First-principles data

Mg₃N₄SnSr (Cm)
functional: HSE06
atomic volume: 14 A^3/atom